Simulation summary

Task: estimate the harmonic transition-state theory on optB88-vdW//rev-vdW-DF2 result for the reaction SiH3N(CH3)2* → SiH2N(CH3)2* + H* on Si-terminated MnP-type RhSi(011) (axes b < a < c) precovered with 3.8 CH2CHCH2 per nm² (surface cell area 1.58 nm²) (remark: the same calculation in rev-vdW-DF2 missed its lab check on clean surfaces' barriers; the layer rearranges into a higher form than its reference, and a lower one may exist; an adsorbed state may be short-lived; it may split as it lands; the layer has a lower arrangement that the search missed; may be too fast, as any rise to the separated fragments isn't counted).
Answer: log10 of the rate constant of the forward reaction in s⁻¹ at 200 °C 12.9, log10 of the rate constant of the forward reaction in s⁻¹ at 300 °C 12.9 and log10 of the rate constant of the forward reaction in s⁻¹ at 400 °C 13.0

Q: What does harmonic transition-state theory on optB88-vdW//rev-vdW-DF2 give for Ir(acac)(CO)2(ads) → Ir(CH3C(O)CC(CH3)O)(CO)2(ads) + H(ads) on Ir(111) at a preadsorbed O coverage of 7.4 nm⁻² (1.61 nm² cell, acac: acetylacetonate) (remark: the same calculation in rev-vdW-DF2 missed its lab check on clean surfaces' barriers; the barrier may be far too high, as the path may not begin at the reactant's lowest pose; may be too fast, as any rise to the separated fragments isn't counted)?
A: The log10 of the rate constant of the forward reaction in s⁻¹ at 200 °C is -5.5, the log10 of the rate constant of the forward reaction in s⁻¹ at 300 °C is -2.4 and the log10 of the rate constant of the forward reaction in s⁻¹ at 400 °C is -0.2.